First-principles data

- α-quartz SiO2(10-10) with 7.6 vicinal silanols per nm², etch step (*O)3Si(OH) + HF(g) → (*O)3SiF + H2O(g) (HF replacing OH), in-plane cell area of 1.31 nm²: r²SCAN+rVV10 energy of the highest occupied state of the initial slab, referenced to vacuum -8.50 eV, slab conduction band minimum (CBM) including surface states, relative to vacuum, before reaction -2.06 eV, top of the slab's occupied states relative to vacuum at the end of the step, with any evolved gas removed -8.35 eV, bottom of the slab's unoccupied states relative to vacuum at the end of the step, with any evolved gas removed -2.05 eV
- H-covered Si(111) with one adatom bound to each topmost Si, etch step (*Si)SiH2(OH) + H2O(g) → *SiH + SiH2(OH)2(g) (H2O breaking the last Si-Si back bond), in-plane cell area of 1.15 nm²: r²SCAN+rVV10 (remark: its k-points omit Γ, so the gap may be too wide) energy of the highest occupied state of the initial slab, referenced to vacuum -5.25 eV, slab conduction band minimum (CBM) including surface states, relative to vacuum, before reaction -3.82 eV, top of the slab's occupied states relative to vacuum at the end of the step, with any evolved gas removed -5.05 eV
- β-Si3N4(0001) surface with 6.0 NH2 groups and 6.0 NH groups per nm², etch step (*N)2(*NH)SiF + HF(g) + H2O(g) → (*N)2SiF2···*NH2 + H2O(g) (HF adding across the Si-N back bond (to *NH), with H2O as the proton's relay; biaxially strained by +4%), in-plane cell area of 1.62 nm²: r²SCAN+rVV10 energy of the highest occupied state of the initial slab, referenced to vacuum -4.52 eV, slab conduction band minimum (CBM) including surface states, relative to vacuum, before reaction -0.54 eV, top of the slab's occupied states relative to vacuum at the end of the step, with any evolved gas removed -4.57 eV, bottom of the slab's unoccupied states relative to vacuum at the end of the step, with any evolved gas removed -0.74 eV
- Si0.5Ge0.5(100)-(2×1), with one H on each dimer atom, after replacing 0.8 H per nm² by Br, cell area 1.23 nm²: HSE06//r²SCAN+rVV10 (remark: one random arrangement of the alloy; r2SCAN+rVV10 missed its lab check on level shifts) HOMO level of the slab relative to vacuum -5.45 eV, conduction band minimum of the slab relative to vacuum -3.62 eV
- monolayer MoS2, after adsorbing 1.4 F per nm², 1.40 nm² cell: r²SCAN+rVV10 HOMO level of the slab relative to vacuum -6.38 eV, conduction band minimum of the slab relative to vacuum -4.80 eV
- fluorinated alpha-Al2O3(0001) with 15.3 bridging F/nm², following adsorption of 4.4 HF/nm², cell area 1.37 nm²: r²SCAN+rVV10 (remark: a rebuilt layer, which a real surface needn't reach) HOMO level of the slab relative to vacuum -8.27 eV, conduction band minimum of the slab relative to vacuum -1.46 eV
- amorphous HfO2 with 6.7 OH per nm², inhibitor layer of methanethiol (bound by MeSH + OH* → CH3S* + H2O), 1.19 nm² cell, 0.8 molecules per nm²: r²SCAN+rVV10 (remark: one patch of a glass that a learned potential made) E_HOMO − E_vac of the slab -5.84 eV, conduction band minimum of the slab relative to vacuum -1.53 eV